First-principles data

- tetragonal Li5PH2 (space group #123): PBE+D3(BJ) lowest q = 0 optical phonon frequency ν_opt (minus sign if imaginary) 249.1 cm-1
- L12 Pt3Ag (space group #221), +1% isotropic strain within the (110) plane: PET-OMat-S (machine-learned potential) lowest q = 0 optical phonon frequency ν_opt (minus sign if imaginary) 106.2 cm-1
- half-Heusler MgAuSn, under an applied pressure of 1.5 GPa: PBE lowest q = 0 optical phonon frequency ν_opt (minus sign if imaginary) 130.0 cm-1
- hexagonal Na2Be3S4 (space group #187), +2.4% isotropic strain within the (0001) plane: PBEsol lowest q = 0 optical phonon frequency ν_opt (minus sign if imaginary) 72.37 cm-1, average electronic part of the relative permittivity 3.799, polarization-averaged long-wavelength refractive index 1.949, double refraction (n_e − n_o) -0.323
- La2YAlO6 (space group Pm): PBE lowest q = 0 optical phonon frequency ν_opt (minus sign if imaginary) 60.01 cm-1
- trigonal Sc2InN3 (space group #164): PBE lowest q = 0 optical phonon frequency ν_opt (minus sign if imaginary) 112.7 cm-1
- Janus SnSSe (space group #156), under an applied pressure of 4 GPa: PBE+D3(BJ) lowest q = 0 optical phonon frequency ν_opt (minus sign if imaginary) 156.9 cm-1
- tetragonal NiO (space group #131), [100] axis strained uniaxially by +2%: r2SCAN lowest q = 0 optical phonon frequency ν_opt (minus sign if imaginary) 222.2 cm-1
- SnS, 2D sheet: r2SCAN (remark: doubtful: it relaxed to a cell whose proportions differ from the given one's by over 8%) lowest q = 0 optical phonon frequency ν_opt (minus sign if imaginary) 64.38 cm-1
- chalcopyrite ZnSnP2: PBE lowest q = 0 optical phonon frequency ν_opt (minus sign if imaginary) 65.37 cm-1
- Ta3Nb4C7 (space group C2/m): MACE-MPA-0 (machine-learned potential) lowest q = 0 optical phonon frequency ν_opt (minus sign if imaginary) 89.91 cm-1
- orthorhombic Na2HOI (space group #62): SevenNet-l3i5 (machine-learned potential) lowest q = 0 optical phonon frequency ν_opt (minus sign if imaginary) 23.50 cm-1